Simulation summary

At the r2SCAN level, SrCu₃ (space group No. 166) shows a formation enthalpy of -0.1 eV atom⁻¹.